Computed values

## wurtzite aluminium nitride, Ga_Al–V_Al pair, μ_tot(q = -2) = 1 μB, μ_tot(q = -3) = 0 μB, q = -2 in a metastable atomic configuration
DD-r²SCAN results
remark: such values missed their lab check
emission width at 0 K (electron capture at charge -2): 0.54 eV
emission width at 0 K (hole capture at charge -3): 0.50 eV

## monoclinic zirconium(IV) oxide, Y_Zr–V_O pair, most stable geometry for each charge state
DFT-HSE06 results
remark: not checked against measurements
change in formation energy at a hydrostatic volume change of -1.5% (charge +1, Fermi level at the valence band top): 83 meV
change in formation energy at a hydrostatic volume change of +1.5% (charge +1, Fermi level at the valence band top): -95 meV
change in formation energy at -2% biaxial strain in the (001) plane (charge +1, Fermi level at the valence band top): 4 meV
change in formation energy at +2% biaxial strain in the (001) plane (charge +1, Fermi level at the valence band top): -126 meV
change in formation energy at -1% strain under uniaxial stress along [100] (charge +1, Fermi level at the valence band top): 1 meV
change in formation energy at +1% strain under uniaxial stress along [100] (charge +1, Fermi level at the valence band top): -6 meV

## oxygen vacancy with an added hydrogen atom near the interface of orthorhombic Hf0.5Zr0.5O2(100) deposited on amorphous SiO2, depth into orthorhombic Hf0.5Zr0.5O2 from interface 2: 0.3 Å
DFT-HSE06 results
remark: one site in one model; the passivant doesn't stay bonded at the defect; its depth differs with its charge
net spin moment (charge state +1): 0.00 μB
length of the H atom's shortest bond, to O (charge state +1): 0.963 Å
intrinsic atomic orbital (IAO) charge of the H atom (charge state +1): 0.40 e

## gaseous Ru(OH)4, name: tetrahydroxoruthenium
binary-encounter-Bethe (BEB) theory on G0W0 levels//ωB97X-D3(BJ) results
remark: not checked against measurements
total electron-impact ionization cross section at 10 eV: 0.0816 Å²
total electron-impact ionization cross section at 12 eV: 0.465 Å²
total electron-impact ionization cross section at 15 eV: 1.81 Å²
total electron-impact ionization cross section at 20 eV: 4.61 Å²
total electron-impact ionization cross section at 30 eV: 8.70 Å²
total electron-impact ionization cross section at 50 eV: 12.5 Å²

## a shorted capacitor of polar (Pca21) Hf0.5Zr0.5O2 (001) between Ti-ended TiN(111) electrodes, 8 cation planes thick, ordered alloy, rock-salt TiN strained to fit the film, abrupt single-domain model, polarization counted from cubic fluorite, with V in place of all the outermost cations and 1/2 O added for each outermost cation at its top interface, polarized toward the top interface, planes counted from the interface that the polarization points away from
r²SCAN+rVV10 results
remark: not checked against measurements
out-of-plane polar cation-anion offset in cation plane 2: 0.31 Å
out-of-plane polar cation-anion offset in cation plane 3: 0.32 Å
out-of-plane polar cation-anion offset in cation plane 4: 0.33 Å
out-of-plane polar cation-anion offset in cation plane 5: 0.33 Å
out-of-plane polar cation-anion offset in cation plane 6: 0.33 Å
out-of-plane polar cation-anion offset in cation plane 7: 0.33 Å

## NiSi(010) (clean surface, Pnma indexing, b = shortest axis), surface Si atom (bonded to 4 Ni and Si, and to Ti of the adsorbate; 0.1 Å below the adsorbate-free surface's top heavy atom) beside reacted TiBr4 (split into Br3Ti (on Ni and Si) and Br (on Si)), surface coverage 0.89 nm⁻²
r²SCAN+rVV10 results
remark: the thin slab distorts; the surface is metastable, as it has a lower form; other products may be lower
shortest bond length Si-Ni: 2.29 Å
longest bond length Si-Ni: 2.57 Å
bond length Si-Si: 2.51 Å
bond length Si-Ti (to the adsorbate): 2.45 Å

## a free-standing (101) film of 6 cation layers cut from tetragonal (P42/nmc) ZrO2, indexed on a 3.6 × 3.6 × 5.2 Å cell, with 2 H2O taken up on each face, doped with 1 Si for Zr per 45 Å² cell, dopants in the outermost cation layer
LDA on r²SCAN+rVV10 geometries results
remark: the same calculation in r2SCAN+rVV10 missed its lab check
segregation energy from the film's middle (negative if favorable): -0.941 eV per Si

## aqueous WO2(OH)-OWO2OH + NH3 reaction (W–O cleavage, WO3 cluster model), 3 additional explicit water molecules, 1 M etchant, pathway in which the metal first binds the incoming group
LC-ωPBE-D3(BJ)/SMD//B3LYP-D4 results
remark: this method missed its lab check; the change with temperature is unreliable; the metal has fewer neighbors than in many solids, so may react far more easily than its film; the metal may hold too few waters; ωB97M-V's barriers on metals are below measured ones; forms with a further bridge, which can be much lower, were left out
log10 of the Eyring rate per bond in s⁻¹ (80 °C, 1 mol/L of etchant): 4.3

## amorphous In-Ga-Zn oxide (In:Ga:Zn = 1:4:1), O atom (bonded to 2 Ga and 1 Zn at 1.83 to 2.07 Å), defect-free, quenched sample 3
r²SCAN with semicore states results
remark: such values missed their lab check; a learned potential made the glass
quadrupole coupling C_Q of ¹⁷O: 5.94 MHz

## α-cristobalite SiO2(101) surface with 4.9 single silanol groups per nm², band of the bend of OH bonded to Si (mixed with the Si-O stretch of OH bonded to Si; motion of the slab's own bonds; the higher in wavenumber of 2 such; 2 modes per cell) at the reacting site before the step O-SiMe3* + HfCl4 → O-HfCl3* + SiMe3Cl (earlier: SiMe3(NMe2) binds at O-H and loses NMe2 as HNMe2), 1.6 nm² surface cell
r²SCAN+rVV10 results
remark: not checked against measurements
infrared intensity (per cell, field normal to the surface): 0.5 km/mol

## Si-terminated IrSi(011) with one Ir atom 3.5 Å below the surface replaced by Pd, unit cell with b < a < c
r²SCAN+rVV10 on rescaled rev-vdW-DF2 geometries results
remark: the same calculation in rev-vdW-DF2 missed its lab check on pure metals
substitution energy (Pd taken from solid Pd, Ir returned to solid Ir): -0.04 eV

## SiH2Cl2* on Si-terminated TaSi2(10-12) precovered by CH3O* at 7.9 nm⁻², supercell area of 1.53 nm²
RPBE//rev-vdW-DF2 results
remark: the same calculation in rev-vdW-DF2 missed its lab check on clean surfaces; the surface itself rearranges; the layer rearranges into a lower form than its reference; an adsorbed state may be short-lived; it may split as it lands; the layer has a lower arrangement that the search missed; the search may have missed a lower arrangement of the layer; may include a further rebuilding of the surface; it binds differently on the clean surface
change in adsorption energy from the clean surface (positive if weaker): 0.18 eV

## gaseous PMe2(NiPr2), name: (diisopropylamino)dimethylphosphine
G0W0@ωB97X-D3(BJ)//ωB97X-D3(BJ) results
remark: not checked against measurements
binding energy of occupied level 18 (counted from the highest, with levels of like energy grouped): 22.2 eV
binding energy of occupied level 19 (counted from the highest, with levels of like energy grouped): 22.9 eV
binding energy of occupied level 20 (counted from the highest, with levels of like energy grouped): 23.8 eV
binding energy of occupied level 21 (counted from the highest, with levels of like energy grouped): 24.9 eV
binding energy of occupied level 22 (counted from the highest, with levels of like energy grouped): 27.9 eV

## gaseous FeF2(CO)3, name: tricarbonyldifluoroiron
G0W0@ωB97X-D3(BJ)//ωB97X-D3(BJ) results
remark: not checked against measurements
binding energy of occupied level 13 (counted from the highest, with levels of like energy grouped): 14.3 eV
binding energy of occupied level 14 (counted from the highest, with levels of like energy grouped): 15.4 eV
binding energy of occupied level 15 (counted from the highest, with levels of like energy grouped): 15.5 eV
binding energy of occupied level 16 (counted from the highest, with levels of like energy grouped): 15.7 eV
binding energy of occupied level 17 (counted from the highest, with levels of like energy grouped): 16.0 eV
binding energy of occupied level 18 (counted from the highest, with levels of like energy grouped): 16.6 eV

## gaseous Ti(SiH3)(NMe2)3⁺, doublet, rearranged, cation of: tris(dimethylamido)(silyl)titanium
ωB97X-D3(BJ) results
Ti-Si distance: 3.105 Å
shortest Ti-N distance: 1.847 Å

## aniline adsorbed on bare zinc-blende ZnS(110), 0.82 intact molecules per nm²
r²SCAN+rVV10 results
shortest bond from adsorbate N to surface Zn: 2.17 Å
shortest hydrogen bond (N-H···S, from the adsorbate's H to the acceptor): 2.51 Å
largest change in C-N bond length on adsorption: 0.041 Å
largest change in N-H bond length on adsorption: 0.015 Å
largest change in C-C bond length on adsorption: -0.011 Å

## amorphous phase of WO3, reaction W-O + HF → W-F + H-O of one molecule with one W-O bond, single typical site: bond length 1.94 Å, W under attack with 6 O neighbors, departing O with 2 W neighbors and a bond angle of 121°
PBE0-D3(BJ) on r²SCAN+rVV10 geometries results
remark: barely checked against measurements; a learned potential made the glass; its cells are open ones, with large voids; probably about 0.2 eV too low, to judge by coupled cluster on molecules; the search is unsure in glasses with a metal; the attacked bond doesn't fully break
transition-state energy (relative to the free gas and the empty glass): 0.82 eV
activation barrier (from the molecule's lowest state beside the bond): 1.11 eV

## amorphous InGaZnO4 with a surface OH density of 6.9 nm⁻², band of the O-H stretch of OH bonded to Ga (one mode per cell) at the reacting site before the step O-H* + Si(OEt)4 → O-Si(OEt)3* + EtOH, 1.2 nm² surface cell
r²SCAN+rVV10 results
remark: such values missed their lab check in r2SCAN+rVV10; one small patch, and a learned potential made the glass
harmonic wavenumber: 3814 cm-1
anharmonic wavenumber (Morse estimate): 3628 cm-1
harmonic wavenumber with D in place of H: 2776 cm-1

## a 4-atom In cluster on hydroxylated monoclinic HfO2(-111), with 2.3 terminal OH and 2.3 bridging OH per nm², lowest form found, unreacted with the surface
rev-vdW-DF2 results
remark: the same calculation in r2SCAN+rVV10 missed its lab check
binding energy per atom against isolated adatoms (positive if bound): 0.30 eV
energy to detach one atom as an isolated adatom: 0.50 eV
binding energy per atom against free atoms (positive if bound): 1.67 eV
energy to split into adsorbed clusters of 2 and 2 atoms: 0.44 eV

## an extra Ir atom in amorphous SiBCN with 8% H, mean over cells' lowest sites
DD-PBE0 on r²SCAN geometries results
remark: not checked against measurements; the glass is a bond-switching model; the guest binds to a flaw of the glass in some cells; an electronic state is unsure; a charge between them is left out, as it didn't stay on the guest
transition level above valence band (+1/-1): 2.01 eV

## O_2Ge≡Si• center near the SiO2/Ge(001) interface, 1.1 Å into the amorphous SiO2 from interface 2, total charge 0, reaction: Si• + HCl → Si-Cl + H
r²SCAN+rVV10 + transition-state theory with a kT/h prefactor results
remark: one path at one site in one model; not checked against measurements
log10 of the zero-point-corrected forward rate per second (at 125 °C): 9.0
log10 of the zero-point-corrected forward rate per second (at 400 °C): 10.8

## reaction W((CH3)3CN)2(N(CH3)2)2(g) + 12 O3(g) → W(s) + 12 CO(g) + 15 H2(g) + 2 N2(g) + 12 O2(g)
RPBE//rev-vdW-DF2 results
remark: this method missed its lab check, putting depositions too far uphill
electronic reaction energy: -22.86 eV
reaction free energy with each gas at 1 bar (200 °C): -45.10 eV
reaction free energy with each gas at 1 bar (300 °C): -49.00 eV
reaction free energy with each gas at 1 bar (400 °C): -52.89 eV

## the reaction Ti(CH3)Cl3* + AlCl2* → Ti(CH3)Cl2* + AlCl3* on Al-terminated Al3Ti(110)
harmonic transition-state theory on r²SCAN+rVV10//rev-vdW-DF2 results
remark: the same calculation in rev-vdW-DF2 missed its lab check on barriers; may include the slab's own magnetism
log10 of the forward rate constant in s⁻¹ (200 °C, per site at unit coverages): 9.4
log10 of the forward rate constant in s⁻¹ (300 °C, per site at unit coverages): 10.0
log10 of the forward rate constant in s⁻¹ (400 °C, per site at unit coverages): 10.4
log10 of the backward rate constant in s⁻¹ (300 °C, per site at unit coverages): 10.2

## hmds⁻ formation by dissociative electron attachment to gas-phase MoF5(hmds), with neutral MoF5 as co-fragment, hmds: bis(trimethylsilyl)amido
B2GP-PLYP-D3(BJ)//ωB97X-D3(BJ) results
remark: not checked against measurements
thermochemical threshold energy at 0 K: 0.27 eV